At the r2SCAN+rVV10 level, the reaction Si-H + H2 → Si-H + H2 of one molecule with one Si-H bond in silicon-rich amorphous SiN:H containing 13 at.% hydrogen (modeled as Si52N56H16) (at one 1.46 Å bond picked as typical, with the attacked Si bonded to 1 H, 2 N and 1 Si, and the leaving H to 1 Si, before the molecule comes) (remark: the glass is a bond-switching model) shows a Bader charge on the attacked Si atom of 2.29 e and a Bader charge q(H) of the leaving atom of -0.67 e.